First-principles data

formula; symmetry; method; result
K4Pr3NpS8; R-3m; r2SCAN+rVV10; Np site magnetic moment without 4f moments 3.64 μ_B
PmScNpO6; P-31c; r²SCAN; "Np site magnetic moment without 4f moments 1.01 μ_B; O site magnetic moment without 4f moments -0.04 μ_B"
Tb2Fe17N3; R-3m; r²SCAN; "Tb site magnetic moment without 4f moments -0.12 μ_B; N site magnetic moment without 4f moments 0.04 μ_B"
Nd2Mo2O7; I4_1/a; r2SCAN+U; Mo site magnetic moment without 4f moments 1.17 μ_B
PmPuO4; R-3m; r2SCAN+U; Pu site magnetic moment without 4f moments 2.89 μ_B
HoCr2Al20; Fd-3m; r²SCAN; "Ho site magnetic moment without 4f moments 0.04 μ_B; Cr site magnetic moment without 4f moments 1.73 μ_B"
ErAgUS4; Imma; r2SCAN+rVV10; U site magnetic moment without 4f moments 1.90 μ_B
double perovskite Pr2MgIrO6; -; r²SCAN; Ir site magnetic moment without 4f moments 0.47 μ_B